According to r2SCAN on r2SCAN+rVV10 geometries, an N atom (in C4H13N2OTi; bonded to 2 C and Ti; one of 2 alike) of the adsorbed product of the step O-Ti(NMe2)3* + H2O → O-Ti(NMe2)2(OH)* + HNMe2 (earlier: Ti(NMe2)4 binds at O-H and loses NMe2 as HNMe2) on hydroxylated hexagonal La₂O₃(0001) surface at a coverage of 10.0 OH nm⁻² (surface coverage 0.83 nm⁻²) (remark: one of several forms of this termination; the surface is metastable, as it has a lower form; the product may have lower forms; a little less sure, as it converged slowly) has a Bader charge of N (with the core hole, counting its charge) of -1.18 e and an adsorbate's gain of Bader electrons with the core hole (which overstates the charge transfer) of 0.21.